PBEsol run on AlLa3Zn2(110) surface in P4/mmm, 5.2 Å film finished: γ_surf = 0.9 J m-2
r²SCAN run on CoCr(001) surface in Pmma, 8.6 Å film finished: γ_surf = 3.2 J m-2
MS-PBEl run on Pd2Si2Y(100) surface in I4/mmm, 8.2 Å film (remark: doubtful: it includes the strain energy of another functional's geometry) finished: γ_surf = 1.6 J m-2
r²SCAN+rVV10 run on CoPt2Ni in I4/mmm, (100) surface, 9.4 Å film (remark: doubtful: it includes the strain energy of another functional's geometry) finished: γ_surf = 2.6 J m-2
HSE03 run on AgBiIn(100) surface in Immm, 8.3 Å film (remark: doubtful: it includes the strain energy of another functional's geometry) finished: γ_surf = 0.5 J m-2
mBEEF run on AsIrTe(001) surface in P213, 12.3 Å film (remark: doubtful: it includes the strain energy of another functional's geometry) finished: γ_surf = 1.1 J m-2
PBEsol run on AgCuF3(100) surface in Pnma, 5.5 Å film finished: γ_surf = 0.2 J m-2
HSE06 run on Ag3Al(100) surface in C2/m, 6.0 Å film (remark: doubtful: it includes the strain energy of another functional's geometry) finished: γ_surf = 1.0 J m-2
HSE06 run on FHfS2Tl(010) surface in P21/m, 5.5 Å film finished: γ_surf = 0.5 J m-2
PET-OMat-S (machine-learned potential) run on Cu2CdGeSeTe3 in Cm, (010) surface, 12.8 Å film finished: γ_surf = 0.4 J m-2
PET-OMAD-S (machine-learned potential) run on hafnia(100) surface in C2/m, 10.3 Å film finished: γ_surf = 1.1 J m-2
vdW-DF3-opt1 run on ordered InSe0.5S0.5(110) surface in Pmn21, 11.4 Å film (remark: doubtful: it includes the strain energy of another functional's geometry) finished: γ_surf = 0.8 J m-2
r²SCAN run on ordered In0.4Ga0.6As0.2Sb0.8(010) surface in Imm2, 4.4 Å film finished: γ_surf = 0.4 J m-2
PBEsol run on GaNb4Sb2(101) surface in I4/mcm, 4.5 Å film finished: γ_surf = 1.7 J m-2
r²SCAN+rVV10 run on Hf2N2O(010) surface in P21/m, 3.4 Å film finished: γ_surf = 1.7 J m-2
WC run on Zn2WO4 in C2/c, (001) surface, 8.7 Å film (remark: doubtful: it includes the strain energy of another functional's geometry) finished: γ_surf = 1.0 J m-2
PET-OMat-S (machine-learned potential) run on CsUAuTe3 in Cmcm, (110) surface, 12.5 Å film finished: γ_surf = 0.3 J m-2
r²SCAN run on aluminum niobate(010) surface in C2/c, 5.0 Å film finished: γ_surf = 1.6 J m-2
PBEsol run on CrN6Ti5(010) surface in C2/m, 13.3 Å film (remark: not the ground state) finished: γ_surf = 2.9 J m-2
PBEsol run on CsAsF4 in C2, (100) surface, 11.4 Å film finished: γ_surf = 0.1 J m-2
HSE06 run on Mo4NbW2(110) surface in Fmmm, 3.9 Å film (remark: doubtful: it includes the strain energy of another functional's geometry) finished: γ_surf = 3.3 J m-2
HSE12 run on HgSSn(11-20) surface in P3m1, 7.9 Å film (remark: doubtful: it includes the strain energy of another functional's geometry) finished: γ_surf = 0.0 J m-2
PET-OMat-S (machine-learned potential) run on plutonium dodecaboride(001) surface in Fm-3m, 3.7 Å film finished: γ_surf = 3.2 J m-2
PBEsol run on BaSrPt in P3m1, (11-20) surface, 11.0 Å film finished: γ_surf = 0.6 J m-2
PET-OMAD-S (machine-learned potential) run on C2Ga2NbZr3(11-20) surface in P3m1, 6.5 Å film finished: γ_surf = 2.1 J m-2
HISS+SOC run on PdSbSr(11-20) surface in P-6m2, 4.5 Å film (remark: doubtful: it includes the strain energy of another functional's geometry) finished: γ_surf = 0.8 J m-2
r²SCAN run on Co3Ni(111) surface in Pm-3m, 10.0 Å film finished: γ_surf = 2.3 J m-2
PET-OMat-S (machine-learned potential) run on Hf2CN in I41/amd, (001) surface, 9.1 Å film finished: γ_surf = 1.4 J m-2
PBEsol run on ordered Ga1.5Al0.5NP(11-20) surface in R3m, 8.8 Å film finished: γ_surf = 0.6 J m-2
PET-MAD-S 1.6 (machine-learned potential) run on CHfNTa(11-20) surface in P3m1, 9.3 Å film finished: γ_surf = 3.2 J m-2
HSE06 run on AgBa2Si(11-20) surface in R3m, 6.8 Å film (remark: doubtful: it includes the strain energy of another functional's geometry) finished: γ_surf = 0.5 J m-2
PBEsol+D3(BJ) run on AgAsO3(110) surface in C2/m, 16.3 Å film (remark: doubtful: it includes the strain energy of another functional's geometry) finished: γ_surf = 1.1 J m-2